First-principles data

With LDA on r²SCAN+rVV10 geometries, we obtain for an unsupported (001) nanosheet comprising 6 cationic layers of m-ZrO2 (P21/c) (2×1 lateral cell (54 Å²), no adsorbates, 1 substitutional Sr at Zr sites and 1 V_O, dopants in the subsurface cation layer) (remark: the same calculation in r2SCAN+rVV10 missed its lab check; the doped film is only metastable with the dopants in the middle) a dopant segregation energy referenced to the mid-film site, negative when segregation is favored of -0.487 eV per Sr.